{"formula": "B diffusion along the Σ3 (110) twist grain boundary in bcc Mo", "xc": "r2SCAN", "remark": "this method missed its lab check", "B interstitial migration barrier along [11̄2] [eV]": 1.68, "B interstitial migration barrier along [11̄1̄] [eV]": 1.93}
{"formula": "B diffusion along the Σ9 (221)[1-10] symmetric tilt grain boundary in fcc Rh", "xc": "PBEsol", "remark": "the same calculation in r2SCAN missed its lab check", "B interstitial migration barrier along [11̄0] [eV]": 0.43, "B interstitial migration barrier along [114̄] [eV]": 2.69}